DFT results

According to r²SCAN, Al5N3P2 in R-3m, #166 has a volume per atom of 11 A^3/atom.